First-principles data

* In2HfCl2Br4 (001) (No. 12), 17.9-Å-thick slab: vdW-DF-cx electron affinity 3.69 eV
* K2AgAuSe2 (No. 38): HSE06 calculated band gap 0.60 eV